Calculated properties

According to r²SCAN, charge-compensated Gd-doped tetragonal HfO2 (P42/nmc) with Gd on 6.25% of cation sites and vacancies on 1.56% of O sites (fully relaxed, single Hf30Gd2O63 SQS) (remark: the same calculation in r2SCAN+rVV10 missed its lab check; the tetragonal cell has distorted in this method) has an energy relative to the polar Pca21 phase of 36.5 meV per formula unit.
At the HSE06 on r²SCAN+rVV10 geometries level, tetragonal (P42/nmc) ZrO2 with Al on 9.38% of the cation sites and V on 9.38% of the cation sites (stress-free, one quasi-random Zr26Al3V3O64 cell) (remark: the same calculation in r2SCAN+rVV10 missed its lab check; the polar phase is strongly distorted; the tetragonal cell is distorted, and is tetragonal only on average) shows an energy relative to the polar Pca21 phase of -49.4 meV per formula unit.
At the r²SCAN level, antipolar orthorhombic (Pbca) ZrO2 with Ca on 3.12% of the cation sites, compensating vacancies on 1.56% of the O sites and uncompensated vacancies on 1.56% of the O sites (stress-free, one quasi-random Zr31CaO62 cell) (remark: not checked against measurements) shows an energy relative to the polar Pca21 phase of -8.0 meV per formula unit.
According to HSE06 on r²SCAN+rVV10 geometries, P21/c Hf0.5Zr0.5O2 with 6.25% of the cations replaced by Y, charge-balanced by O vacancies at 1.56% site concentration (fully relaxed, single Hf15Zr15Y2O63 SQS) (remark: not checked against measurements) has an energy relative to the polar Pca21 phase of -59.2 meV per formula unit.
At the HSE06 on r²SCAN+rVV10 geometries level, t-phase (P42/nmc) Hf0.5Zr0.5O2 with Al and Ga dopants on 3.12% and 3.12% of the cation sites and compensating vacancies on 1.56% of the O sublattice (fully relaxed, single Hf15Zr15AlGaO63 SQS) (remark: the same calculation in r2SCAN+rVV10 missed its lab check) shows an energy relative to the polar Pca21 phase of 12.8 meV per formula unit.
At the r²SCAN+rVV10 level, antipolar orthorhombic (Pbca) Hf0.5Zr0.5O2 with Ge on 3.12% of cation sites and uncompensated O vacancies on 3.12% of O sites (fully relaxed, single Zr16Hf15GeO62 SQS) (remark: not checked against measurements) shows an energy relative to the polar Pca21 phase of -5.0 meV per formula unit.
At the r²SCAN level, antipolar orthorhombic (Pbca) ZrO2 with Dy on 18.8% of the cation sites and compensating vacancies on 4.69% of the O sites (stress-free, one quasi-random Zr26Dy6O61 cell) (remark: not checked against measurements; the polar phase is strongly distorted; a more distorted form of the stress-free polar phase is lower; the antipolar phase is strongly distorted; a more distorted form of the stress-free antipolar phase is lower) shows an energy relative to the polar Pca21 phase of -9.9 meV per formula unit.
At the HSE06 on r²SCAN+rVV10 geometries level, ZrO2:Sc,F (antipolar Pbca, Sc = 3.12% of cations, F = 1.56% of anions) (fully relaxed, single Zr31ScO63F SQS) (remark: not checked against measurements) shows an energy relative to the polar Pca21 phase of -6.5 meV per formula unit.
At the r²SCAN level, the antipolar Pbca phase of Hf0.5Zr0.5O2 with Bi substituted on 12.5% of the cation sites and 3.12% of the O sites vacant for charge compensation (fully relaxed, single Hf14Zr14Bi4O62 SQS) (remark: not checked against measurements) shows an energy relative to the polar Pca21 phase of 4.8 meV per formula unit.
According to HSE06 on r²SCAN+rVV10 geometries, t-phase HfO2 (space group P42/nmc) with 3.12 cation% In and 3.12 cation% Nb (fully relaxed, single Hf30InNbO64 SQS) (remark: the same calculation in r2SCAN+rVV10 missed its lab check) has an energy relative to the polar Pca21 phase of 68.6 meV per formula unit.
At the HSE06 on r²SCAN+rVV10 geometries level, Hf0.5Zr0.5O2:Y,Ta (6.25 and 6.25 cat%, respectively) in the monoclinic P21/c phase (fully relaxed, single Hf14Zr14Y2Ta2O64 SQS) (remark: not checked against measurements) shows an energy relative to the polar Pca21 phase of -59.0 meV per formula unit.
At the r²SCAN+rVV10 level, monoclinic (P21/c) ZrO2 with La on 3.12% of the cation sites, Ga on 3.12% of the cation sites and compensating vacancies on 1.56% of the O sites (stress-free, one quasi-random Zr30LaGaO63 cell) (remark: not checked against measurements) shows an energy relative to the polar Pca21 phase of -16.3 meV per formula unit.
At the LDA level, monoclinic (P21/c) ZrO2 with Ni on 3.12% of the cation sites and compensating vacancies on 1.56% of the O sites (stress-free, one quasi-random Zr31NiO63 cell) (remark: not checked against measurements) shows an energy relative to the polar Pca21 phase of -31.7 meV per formula unit.
According to LDA, Hf0.5Zr0.5O2:Gd,F (antipolar Pbca, Gd = 6.25% of cations, F = 3.12% of anions) (fully relaxed, single Hf15Zr15Gd2O62F2 SQS) (remark: not checked against measurements) has an energy relative to the polar Pca21 phase of -13.1 meV per formula unit.
According to HSE06 on r²SCAN+rVV10 geometries, monoclinic (P21/c) Hf0.5Zr0.5O2 with Y on 18.8% of the cation sites and compensating vacancies on 4.69% of the O sites (stress-free, one quasi-random Hf13Zr13Y6O61 cell) (remark: not checked against measurements; the polar phase is strongly distorted; a more distorted form of the stress-free polar phase is lower) has an energy relative to the polar Pca21 phase of -37.3 meV per formula unit.
According to r²SCAN, ZrO2:Gd,Ta (3.12 and 3.12 cat%, respectively) in the monoclinic P21/c phase (fully relaxed, single Zr30GdTaO64 SQS) (remark: not checked against measurements) has an energy relative to the polar Pca21 phase of -45.9 meV per formula unit.
According to r²SCAN+rVV10, monoclinic (P21/c) HfO2 with Zn on 9.38% of the cation sites and compensating vacancies on 4.69% of the O sites (stress-free, one quasi-random Hf29Zn3O61 cell) (remark: not checked against measurements) has an energy relative to the polar Pca21 phase of -28.6 meV per formula unit.
At the r²SCAN level, tetragonal ZrO2:Si (P42/nmc, Si at 6.25% of cations) (fully relaxed, single Zr30Si2O64 SQS) (remark: the same calculation in r2SCAN+rVV10 missed its lab check) shows an energy relative to the polar Pca21 phase of -35.0 meV per formula unit.
According to r²SCAN, t-phase HfO2 (space group P42/nmc) with 12.5 cation% Y and 12.5 cation% Ta (fully relaxed, single Hf24Y4Ta4O64 SQS) (remark: the same calculation in r2SCAN+rVV10 missed its lab check) has an energy relative to the polar Pca21 phase of 20.7 meV per formula unit.
According to LDA, Zr:HfO2 in the antipolar Pbca phase, 50 cation% Zr (fully relaxed, single Hf16Zr16O64 SQS) (remark: not checked against measurements) has an energy relative to the polar Pca21 phase of -15.9 meV per formula unit.
At the LDA level, Hf0.5Zr0.5O2:La,Nb (12.5 and 12.5 cat%, respectively) in the monoclinic P21/c phase (fully relaxed, single Hf12Zr12La4Nb4O64 SQS) (remark: not checked against measurements) shows an energy relative to the polar Pca21 phase of 1.6 meV per formula unit.
At the GGA-PBEsol level, t-phase ZrO2 (space group P42/nmc) with 6.25 cation% La and 6.25 cation% Nb (fully relaxed, single Zr28La2Nb2O64 SQS) (remark: the same calculation in r2SCAN+rVV10 missed its lab check) shows an energy relative to the polar Pca21 phase of 1.9 meV per formula unit.
According to LDA, antipolar orthorhombic (Pbca) ZrO2 with Ge on 12.5% of the cation sites, with the dopants clustered on neighbouring sites (no external stress, supercell composition Zr28Ge4O64) (remark: not checked against measurements) has an energy relative to the polar Pca21 phase of 52.1 meV per formula unit.
At the r²SCAN level, Pbca-phase ZrO2:La (La on 6.25% of cation sites) with compensating vacancies on 1.56% and further uncompensated vacancies on 1.56% of O sites (fully relaxed, single Zr30La2O62 SQS) (remark: not checked against measurements) shows an energy relative to the polar Pca21 phase of -5.0 meV per formula unit.
According to GGA-PBEsol, monoclinic (P21/c) HfO2 with Nb on 12.5% of the cation sites and N on 6.25% of the anion sites (stress-free, one quasi-random Hf28Nb4O60N4 cell) (remark: not checked against measurements) has an energy relative to the polar Pca21 phase of -71.4 meV per formula unit.
At the GGA-PBEsol level, HfO2:Sc,Nb (6.25 and 6.25 cat%, respectively) in the monoclinic P21/c phase (fully relaxed, single Hf28Sc2Nb2O64 SQS) (remark: not checked against measurements) shows an energy relative to the polar Pca21 phase of -60.6 meV per formula unit.
According to LDA, aluminum- and fluorine-doped tetragonal Hf0.5Zr0.5O2 (space group P42/nmc) with Al on 3.12% of the cation sites and F on 1.56% of the anion sites (fully relaxed, single Zr16Hf15AlO63F SQS) (remark: the same calculation in r2SCAN+rVV10 missed its lab check) has an energy relative to the polar Pca21 phase of 26.2 meV per formula unit.
At the LDA level, P21/c Hf0.5Zr0.5O2 with 12.5% of the cations replaced by In, charge-balanced by O vacancies at 3.12% site concentration (fully relaxed, single Hf14Zr14In4O62 SQS) (remark: not checked against measurements) shows an energy relative to the polar Pca21 phase of -31.9 meV per formula unit.
At the r²SCAN+rVV10 level, the antipolar Pbca phase of ZrO2 with Er substituted on 18.8% of the cation sites and 4.69% of the O sites vacant for charge compensation (fully relaxed, single Zr26Er6O61 SQS) (remark: not checked against measurements; the polar phase is strongly distorted; a more distorted form of the stress-free polar phase is lower; the antipolar phase is strongly distorted; a more distorted form of the stress-free antipolar phase is lower) shows an energy relative to the polar Pca21 phase of -9.3 meV per formula unit.
At the HSE06 on r²SCAN+rVV10 geometries level, orthorhombic antipolar HfO2 (space group No. 61, Pbca) containing indium on 6.25% and tantalum on 6.25% of its cation sites (fully relaxed, single Hf28In2Ta2O64 SQS) (remark: not checked against measurements) shows an energy relative to the polar Pca21 phase of -10.6 meV per formula unit.
According to r²SCAN+rVV10, t-Hf0.5Zr0.5O2 (P42/nmc) with 3.12% N on the anion sites and 1.56% compensating O vacancies (per O site) (fully relaxed, single Hf16Zr16O61N2 SQS) (remark: this method missed its lab check) has an energy relative to the polar Pca21 phase of 29.1 meV per formula unit.
According to HSE06 on r²SCAN+rVV10 geometries, the antipolar Pbca phase of HfO2 with Ba substituted on 3.12% of the cation sites and 1.56% of the O sites vacant for charge compensation (fully relaxed, single Hf31BaO63 SQS) (remark: not checked against measurements) has an energy relative to the polar Pca21 phase of -15.7 meV per formula unit.